Task: estimate the PBEsol, with HSE06's band energies result for ZnCdTe₂ [I-42d] (carriers: holes).
Answer: percentage of hole resistivity due to acoustic phonon scattering (rounded to the nearest 5%) 5 % and hole density-of-states effective mass (HSE06 bands) 0.62 m_0

Task: estimate the PBEsol, with HSE06's band energies result for BeGeAs₂ [I-42d] (carriers: holes).
Answer: percentage of hole resistivity due to acoustic phonon scattering (rounded to the nearest 5%) 15 % and hole density-of-states effective mass (HSE06 bands) 0.41 m_0